Computed values

Compound & Space group & Case & Theory & Remark & Result \\
\hline
(Y, W) co-doped monoclinic HfO$_{2}$ (P21/c) with 12.5% Y and 6.25% W on the cation sites & - & cell and ions relaxed to zero stress, single Hf$_{26}$Y$_{4}$W$_{2}$O$_{64}$ SQS cell & HSE06 & not checked against measurements & mean electronic dielectric constant 4.31 \\
amorphous In-Ga-Zn oxide (In:Ga:Zn = 5:1:3) & - & O atom (neighbours Zn at 1.91 Å (which has 4 O), In at 2.08 Å (5 O), Zn at 2.21 Å (4 O), In at 2.25 Å (6 O); 2.56 Å from the defect) at an O vacancy holding one H (charge -1; as H on metal; the missing O was bonded to 3 In and 1 Zn; nearest metals In at 1.6 Å, In at 2.0 Å, Zn at 2.1 Å, In at 2.7 Å and In at 3.4 Å) & HSE06 on r2SCAN geometries & such values missed their lab check; a learned potential made the glass; it may ionize in a larger cell; metals trap two of the electrons, and in HSE06 such forms are almost never as stable as charge +1; the sign means little, as η is near 1 & ¹⁷O quadrupole coupling constant (C_Q) -4.81 MHz; EFG asymmetry parameter η 0.98 \\
(100) face of TiN with no adsorbed species & - & one impact of a neutral 50 eV Ar atom, incident at 30° from the normal, on a line that passes 0.06 Å from N at the top and 1.98 Å from Ti 0.2 Å below the top, slab at 0 K & r2SCAN molecular dynamics & not checked against measurements; one trajectory, not a mean & N$_{broken}$, slab bonds still broken between remaining atoms after relaxing 6; post-relaxation number of new bonds between the remaining slab atoms 3 \\
rearranged form of bare C54-TiSi2(001), after adsorbing 11.5 N per nm² & - & reaction NH3(g) → N(surface) + 3/2 H2(g), 1.57 nm² cell & r2SCAN+rVV10 & not checked against measurements; a rebuilt layer, which a real surface needn't reach & average reaction energy from zero to this coverage -0.71 eV \\
*C$_{2}$H$_{2}$ → *CHC + *H on the Co/Si-terminated CoSi$_{2}$(110) facet & - & - & rev-vdW-DF2 & - & stretched C-H bond length in the TS geometry (bond breaking) 1.60 Å; imaginary frequency of the transition state (magnitude, rigid slab) 1269 1/cm; total net Bader charge of the adsorbed species in the TS geometry -1.60 e; zero-point energy contribution to the forward activation barrier -0.22 eV \\
gallium monophosphide & #216 & Li in an interstitial site at the Ga core of the perfect 60° dislocation, Burgers vector 1/2⟨110⟩, line along ⟨110⟩, glide plane (111), core structure: glide set, with a 5/7 ring and a single period, one defect per 15.4 Å of line & r2SCAN & - & shortest interatomic distance to Li at the core in charge state -1 2.62 Å; Löwdin charge on Li at the dislocation core in charge state -1 0.77 e; distance from the dislocation core center to the most stable site, q = -1 0.6 Å; excess Voronoi cell volume in the defect-free core at its preferred segregation site (charge state -1) 8.0 % \\
CH$_{3}$CH(CH$_{3}$)OH* → CH$_{3}$CH(CH$_{2}$)OH* + H* on Mo(110) precovered with 10.7 F/nm² & - & 1.12 nm² surface supercell & optB88-vdW//rev-vdW-DF2 & the same calculation in rev-vdW-DF2 missed its lab check on clean surfaces' barriers; the layer has a lower arrangement that the search missed; the layer rearranges into a higher form than its reference, and a lower one may exist; any barrier to entering the layer is left out & saddle-point energy with respect to the gaseous reactant -0.25 eV \\
a-In-Ga-O (cation ratio In:Ga = 1:5) & - & Ga atom (bonded to 5 O; 3.90 Å from the defect) at interstitial H (charge -1; as H on metal; nearest metals Ga at 1.5 Å, Ga at 2.2 Å, Ga at 2.6 Å, Ga at 3.2 Å and Ga at 3.3 Å) & HSE06 on r2SCAN geometries & such values missed their lab check; a learned potential made the glass; usually not the lowest form at this charge & ⁷¹Ga quadrupole coupling constant (C_Q) 15.8 MHz \\
bare Pd(111) & - & surface Pd atom (bonded to 9 Pd, and to As of the adsorbate; level with the adsorbate-free surface's top heavy atom; one of 2 alike) beside reacted AsH3 (split into As (on Pd) and 3 × H (on Pd)), coverage 0.95 per nm² & RPBE ΔSCF on r2SCAN+rVV10 geometries & its lab check passed, but had no case like this; other products may be lower & Pd 3d5/2 core-level binding energy relative to E$_{F}$ (calibrated against one experimental peak) 335.75 eV; Pd 3d5/2 CLS relative to the substrate component 0.66 eV \\
Ru(0001) + 1/4 ML O (hcp hollows, 2×2) & - & band of the Ru-O stretch of O bonded to Hf and three Ru (3 modes per cell) at the reacting site after the step Hf(NMe2)4 → Hf(NMe2)3* + NMe2*, 1.0 nm² supercell & r2SCAN+rVV10 & the product may have lower forms & mean internuclear distance r of the bonds taking part in the stretch 2.095 Å; bond-parallel Cartesian force constant k$_{∥}$ between the two bonded atoms 6.5 eV/Å²; fraction of the band's vibrational character from the assigned motion 47 % \\
Cl-terminated Si$_{0.5}$Ge$_{0.5}$(100)-(2×1) (one Cl per dimer atom) & - & C atom (in CH3; bonded to 3 H, and to Si of the surface) of reacted AlMe2Cl (split into CH3AlCl2 (with Cl from the slab, on Cl) and CH3 (on Si)), 0.82 nm⁻² coverage & r2SCAN ΔSCF on r2SCAN+rVV10 geometries & its lab check passed, but had no case like this; one random arrangement of the alloy; other products may be lower & BE(C 1s) relative to E$_{vac}$ of the surface prior to adsorption (single-line experimental calibration) 288.99 eV \\
(2×1)-reconstructed Si(100) surface with each dimer atom capped by one F & - & O atom (bonded to 2 Si of the surface; one of 2 alike) of reacted RuO4 (split into O2Ru (on Si) and 2 × O (on Si)), 0.85 nm⁻² coverage & r2SCAN+rVV10 & other products may be lower & O(adsorbate)-Si(surface) bond distance 1.64 Å; height along the surface normal, measured from the adsorbate-free slab's topmost heavy atom -0.9 Å \\
bare Cu(111) & - & O atom (bonded to C and Si, and to Cu of the surface; one of 2 alike) of intact adsorbed Si(OMe)4, coverage 1.14 per nm² & RPBE ΔSCF on r2SCAN+rVV10 geometries & not checked against measurements & core-level O 1s binding-energy shift (relative to O bonded to C and Si in gaseous Si(OMe)4, after adding the adsorbate-free surface's work function) -0.38 eV \\
amorphous In-Ga-Zn-O (In:Ga:Zn = 5:1:6) & - & O atom (bonded to 3 In and 1 Zn; 3.27 Å from the defect) at an O vacancy with one H 2.6 Å away (charge -1; as H on metal; the missing O was bonded to 2 In and 2 Zn; the metals nearest to the vacant site are In at 1.6 Å, In at 1.9 Å, Zn at 2.6 Å, Zn at 2.7 Å and Zn at 2.9 Å) & r2SCAN & not checked against measurements; a learned potential made the glass; it may ionize in a larger cell; metals trap two of the electrons, and in HSE06 such forms are almost never as stable as charge +1; without the cell's charged background, about 0.2 eV higher per unit of positive charge; with the core hole its sign may differ & O 1s binding energy shift in the initial-state approximation, relative to the O mean in the pristine film 0.19 eV; initial-state O 1s core-level binding energy shift relative to the same atom in the defect-free structure 0.00 eV \\
intralayer Nb interstitial in free-standing monolayer 2H-WSe$_{2}$ & - & - & HSE06 & the same atoms are lower as another defect; not checked against measurements & binding energy of the free neutral atom to the sheet (positive if bound) 1.58 eV \\
bare Re(0001) & - & ordered monolayer of the phosphonic acid C10H6F17O3P (R-PO(OH)2 → RPO3H* + ½ H2, R = 1H,1H,2H,2H-perfluorodecyl), 2.54 molecules per nm², 1 per cell & rev-vdW-DF2 & this kind of calculation missed its lab check; such changes were mostly too negative & work function shift relative to the uncoated surface -0.46 eV \\
clean monoclinic ZrO$_{2}$($\bar{1}$11) slab & - & N atom (bonded to N and C, and to Zr of the surface) of intact adsorbed benzotriazole, 0.75 nm⁻² coverage & r2SCAN+rVV10 & - & nitrogen–nitrogen bond length 1.31 Å; bond length d(N-C) 1.37 Å; N(adsorbate)-Zr(surface) bond distance 2.48 Å; height along the surface normal, measured from the adsorbate-free slab's topmost heavy atom 0.9 Å \\
SiH$_{3}$SiH$_{2}$SiH$_{2}$ on the Si-terminated (112) surface of tetragonal WSi$_{2}$ bearing 4.0 N(CH$_{3}$)$_{2}$ species per nm² & - & 1.24 nm² surface supercell & rev-vdW-DF2 & - & q$_{ads}$ (Bader) -0.09 e; ΔWF on adsorption 0.32 eV; highest-frequency harmonic mode of the adsorbate 2172 1/cm \\
amorphous-phase HfO$_{2}$, θ(F) = 6.7 nm⁻² & - & ligand transfer F* + AlCl3 → Cl* + AlFCl2, which hands Cl to a top Hf atom (originally bonded to 5 F and 1 O), surface unit cell of 1.19 nm² & HSE06-D3(BJ)//r2SCAN+rVV10 & r2SCAN+rVV10 missed its lab check on barriers; a higher saddle may lie on the way; one patch of a glass that a learned potential made; the barrier may be largely the molecule's release from another site; the saddle may be that of another motion; the surface is metastable, as it has a lower form & E(TS) − E(adsorbed state) 0.55 eV; transition-state energy vs. reactants at infinite separation -1.69 eV; reverse barrier from the adsorbed products 0.45 eV; overall energy barrier, desorption included (largest energy rise from any state to any later state) 2.22 eV \\
Pt$_{2}$Al$_{3}$ intermetallic & #164 & free-standing (10$\bar{1}$0) slab, 1.17 nm thick,, 10 atomic layers, Al-terminated on both sides, T = 300 K, transport along [1$\bar{2}$10] & PBEsol + non-self-consistent spin-orbit coupling on rescaled r2SCAN geometries & not checked against measurements & ballistic conductance per unit width for a Fermi level shift of -0.2 eV 5.83 G₀/nm; ballistic conductance per unit width for a Fermi level shift of -0.1 eV 5.53 G₀/nm; ballistic conductance per unit width for a Fermi level shift of +0.1 eV 4.78 G₀/nm; ballistic conductance per unit width for a Fermi level shift of +0.2 eV 5.18 G₀/nm \\
cobalt monoaluminide & #221 & (110)[001] shear at a constant hydrostatic pressure of 8 GPa, other stress components relaxed, stress and strain relative to the hydrostatic state & r2SCAN & run without spin, though a magnetic state lies lower at the highest stress & strain normal to the shear plane at 21% shear strain 4.7 %; strain normal to the shear plane at 24.5% shear strain 6.1 %; strain normal to the shear plane at 28% shear strain 7.4 %; strain normal to the shear plane at 31.5% shear strain 8.8 %; strain normal to the shear plane at 35% shear strain 10.1 % \\
zinc monoxide & #186 & wurtzite phase, under uniaxial tensile stress in the [10$\bar{1}$1] direction & r2SCAN & - & volumetric strain at a tensile strain of 15% 2.6 %; volumetric strain at a tensile strain of 17.5% 2.7 %; volumetric strain at a tensile strain of 18.8% 2.4 %; volumetric strain at a tensile strain of 20% 2.1 %; volumetric strain at a tensile strain of 20.6% 1.7 % \\
H interstitial in 3:1:2 (In:Mg:Zn) amorphous In-Mg-Zn oxide & - & -1 charge state, OH with O bonded to Zn (2.06 Å) and In×2 (2.19/2.20 Å), d(H···O) = 1.5 Å to the next O & r2SCAN & a learned potential made the glass; this method's wavenumbers just missed their lab check & harmonic ν(O-H) 2457 1/cm; oxygen–hydrogen bond length 1.029 Å; Bader atomic charge of H 0.62 e \\
the reaction cyclo[CH(O)CHCHCHCH]* → cyclo[CCHCH(O)CHCH]* + H* on Ir(100) & - & - & optB88-vdW//rev-vdW-DF2 & the same calculation in rev-vdW-DF2 missed its lab check & forward activation barrier from the adsorbed reactant 0.99 eV \\